With ωB97X-D3(BJ), we obtain for gaseous Si2F6 (name: hexafluorodisilane) an internuclear distance of the Si–F bond of 1.580 angstrom and a silicon–silicon distance of 2.320 angstrom.